Simulation summary

gallium arsenide (GaAs) (space group P3m1), Si incorporated on the Ga sublattice, 1 in 18 by DFT-PBE -> length of lattice vector a 4.085 angstrom, lattice constant c 6.664 angstrom, average of the 4 shortest interatomic distances from the doping site 2.425 angstrom, relative change in volume per atom 0.482 %
AlAsPTl(010) surface (space group Pm), 18.7 Å film by DFT (LDA) -> EA 4.65 eV
FePd (space group P63/mmc), (10-10) surface, 4.6 Å film by DFT-PBE -> computed band gap 0.00 eV
anatase HfO₂(001) surface (space group I4₁/amd), 10.5 Å film by DFT-PBEsol -> surface energy 1.37 J/m²
ThCr2Si2-type Co₂P₂Sr by DFT-PBE -> electronic density of states near the Fermi level (within about 0.2 eV) 0.691 states/eV per atom, electron spin polarization in an energy window around EF 31.65 %, highest spin moment of any atom 0.329 Bohr magnetons
GeSiW(010) surface (space group Pmmn), 16.1 Å film by DFT-r2SCAN (remark: doubtful: it includes the strain energy of another functional's geometry) -> surface energy 2.09 J/m²
Ta4WC5 (space group Immm), (010) surface, 8.8 Å film by DFT-PBEsol -> electronic density of states near the Fermi level (within about 0.2 eV) 0.479 states/eV per atom
C₄MoSi₃ (space group P3m1), neutral Mo on the Si site (site 2 of 3), 32-atom cell by DFT-PBE -> electronic density of states near the Fermi level (within about 0.4 eV) 0.357 states/eV per atom
alpha-Ga₂O₃, Cd incorporated on the Ga sublattice, 25% Cd by DFT-r2SCAN -> M_tot per cell 1 Bohr magnetons, highest spin moment of any atom 0.133 Bohr magnetons
pyrite IrO₂ by DFT-PBEsol -> length of lattice vector a 4.877 angstrom
S₄TeZn₅ (space group I4̄m2) by Stillinger-Weber (force field) -> elastic tensor component C44 23.88 GPa
NaLiCoAlO4 (space group Cm) by DFT-PBEsol (remark: doubtful) -> average electron effective mass 1.73 m0
MgP₂Si(101̄0) surface (space group R3̄m), 4.1 Å film by DFT-PBE -> nearest-neighbor distance averaged over all atoms 2.396 angstrom, geometric slab thickness excluding atomic radii 4.426 angstrom, shortest nearest-neighbor distance 2.256 angstrom
BiSbSeTe₂ (space group R3m), 2D slab, 1 layer by LDA (VWN) (remark: doubtful: it includes the strain energy of another functional's geometry) -> cleaving energy 0.33 J/m²
Fe-Co-Ni compound FeCoNi, (100) slab, about 12 Å thick ({0001} on the underlying hexagonal axes), with Pt for the outermost Co by DFT-r2SCAN -> net magnetization 1.49 μB/atom
zirconium titanium silicide (ZrTiSi₂) (space group Pmn2₁), (100) surface plane, 5.6 Å film by DFT-PBE -> E_vac − EF 3.87 eV
GaSe, sheet by DFT-r2SCAN -> length of lattice vector a 3.768 angstrom, vertical distance between the top and bottom atoms 4.754 angstrom
S₅Sb₄Se (space group Cm), 2D slab, 3 layers by PBE0@PBE -> computed band gap 0.94 eV
MoSeTe, 2D slab by WC (remark: doubtful) -> EA 3.86 eV
Al₂Cl₃Ga₂P₃(100) surface (space group C2), 20.5 Å film by PET-OMat-S (machine-learned potential) -> surface energy 0.39 J/m²
FeSTe (space group Pmn2₁) by PET-OMat-S (machine-learned potential) -> atomic volume 17.4 Å^3/atom
CrF3 (space group R-3c), (10-10) surface, 7.1 Å film by DFT-PBEsol -> computed band gap 0.38 eV
B19 IrW(100) surface (space group Pmma), 11.1 Å film by WC -> E_vac − EF 5.14 eV
BGa₅P₆ (space group P3m1), S incorporated on the P sublattice (site 3 of 6), 1 in 18 by DFT-r2SCAN -> computed largest energy gap near the Fermi level 0.817 eV, computed energy gap between occupied and unoccupied states 0.000 eV